* HfO2 (space group Pca21, no. 29), V(O)–La(Hf) complex, charge 0, spin 1/2, on the O site with 3 Hf at a mean 2.10 Å, about C1 symmetry, nucleus: Hf with 6 O at 2.04 to 2.20 Å, with the most spin: HSE06 (remark: hardly checked against measurements for such a metal; the electron may be partly the host's own; the orbital term is left out, and may be large; the isotropic part lacks core polarization) ¹⁷⁷Hf A-tensor eigenvalue of smallest magnitude 151 MHz, ¹⁷⁷Hf principal hyperfine coupling constant (middle by magnitude) 153 MHz, hafnium-177 hyperfine interaction tensor eigenvalue farthest from zero 188 MHz